DFT results

Within HSE06, FeLiBr2I2 (C2, No. 5) (-0.75% biaxial strain in the (001) plane) is found to have a conduction-band effective mass of 7.54 m_0.

Nb7Ir (R-3m) was studied in GFN1-xTB (tight binding), where its atomic volume equals 18.2 Å3/atom.

Within PBEsol, InNiPtMg (F-43m, No. 216) is found to have a Young's modulus (Voigt–Reuss–Hill average) of 82.17 GPa and a ν (Hill average) of 0.405.

Zn4HgCdSe6 (P3m1, No. 156) was studied in PET-OMAD-S+D3(BJ) (machine-learned potential), where its G_Hill equals 21.15 GPa, its Young's modulus (Voigt–Reuss–Hill average) equals 56.99 GPa, its C11 equals 87.90 GPa, its C12 equals 48.85 GPa, its C13 equals 42.52 GPa and its C33 equals 118.9 GPa.